{"compound": "Sn₃As₂Se₆", "space_group": "P3̄, trigonal", "method": "PET-OMat-S (machine-learned potential)", "bulk modulus [GPa]": 31}
{"compound": "rock-salt TiC", "space_group": "Fm3̄m, cubic", "system": "+0.75% axial strain in the [001] direction", "method": "PBEsol+DMFT", "largest persistent d-electron local moment in the paramagnet [Bohr magnetons]": 0.035, "largest unscreened (instantaneous) d-shell local moment [Bohr magnetons]": 1.485, "quasi-particle mass in units of the bare band mass": 1.038}